DFT results

With r2SCAN, we obtain for triclinic BaCu3PSe5 (P1, no. 1) a net moment of 0.00 μB/atom.
Calculations on W2O5 (Cm) with r²SCAN+U yield a net moment of 0.00 μB/atom.
Calculations on hexagonal Co3Fe5Hf2Sc2 (P-6m2, no. 187) with r2SCAN yield a net moment of 1.08 μB/atom.
Calculations on Al2BiP (I-42d) with r²SCAN+rVV10 yield a net moment of 0.00 μB/atom.
Calculations on monoclinic LaO4Sb (P21/c, no. 14) with r²SCAN+rVV10 yield a net moment of 0.00 μB/atom.
Calculations on monoclinic Au5Ru3 (C2/m, no. 12) with r2SCAN yield a net moment of 0.00 μB/atom.
Calculations on tetragonal NbRh2Sn (I4/mmm, no. 139) with r2SCAN (remark: the magnetic order is undecided) yield a net moment of 0.14 μB/atom.
Calculations on orthorhombic MgMn2MoO6 (Ibca, no. 73) with r²SCAN+U yield a net moment of 0.20 μB/atom.
With r²SCAN+U, we obtain for BiCoO3 (Cc) a net moment of 0.00 μB/atom.
Calculations on trigonal Mo2N4Zn3 (P31m, no. 157) with r2SCAN yield a net moment of 0.00 μB/atom.
With HSE06, we obtain for hexagonal BaNaO6ReTa (P63mc, no. 186) a net moment of 0.00 μB/atom.
Calculations on Ga3ZrO6 (P21/c) with r2SCAN yield a net moment of 0.00 μB/atom.
With r2SCAN, we obtain for monoclinic Cu2MoO6 (C2/c, no. 15) a net moment of 0.00 μB/atom.
Calculations on LuO3V perovskite with r²SCAN+U yield a net moment of 0.40 μB/atom.
Calculations on Li4HgS3 (Cc) with HSEsol yield a net moment of 0.00 μB/atom.
With r2SCAN, we obtain for tetragonal CuGa (P4/mmm, no. 123) a net moment of 0.00 μB/atom.